Calculated properties

formula & symmetry & method & remark & formation energy [eV/atom] & experiment \\
\hline
Zr2WAu & P4/mmm & DFT (r2SCAN) & - & -0.3 & - \\
Y$_{6}$Rh$_{2}$Al$_{5}$SnGe$_{4}$ & Amm2 & SevenNet-l3i5 (machine-learned potential) & - & -0.9 & - \\
Y$_{5}$AsSe$_{4}$ & Immm & AM05 & doubtful: it includes the strain energy of another functional's geometry & -1.8 & - \\
Ag$_{7}$Al & Fmmm & rev-vdW-DF2 & doubtful: it includes the strain energy of another functional's geometry & 0.0 & - \\
Cs$_{2}$BaCd$_{2}$Se$_{4}$ & C2/m & DFT (PBEsol) & - & -1.2 & - \\
MgHg$_{4}$S$_{5}$ & P3m1 & DFT (PBEsol) & - & -0.4 & - \\
NbMo$_{3}$SSe$_{7}$ & P3m1 & hybrid DFT (HSE06) & doubtful: it includes the strain energy of another functional's geometry & -0.8 & - \\
SrAuCuGe$_{2}$ & I$\bar{4}$m2 & OFR2 & doubtful: it includes the strain energy of another functional's geometry & -0.4 & - \\
D022 trinickel aluminide & - & WC & doubtful: it includes the strain energy of another functional's geometry & -0.4 & Ni3Al (L1_2, Pm-3m): formation enthalpy = -36.6 kcal/mol \\
IrCoZnGa & F$\bar{4}$3m & DFT (PBEsol) & - & -0.3 & - \\
InAg2SnBi & C2/m & r2SCAN+SOC & doubtful: it includes the strain energy of another functional's geometry & 0.1 & - \\
Mg$_{2}$FeTaN$_{4}$ & P2/m & DFT (PBEsol) & not the ground state & -0.9 & - \\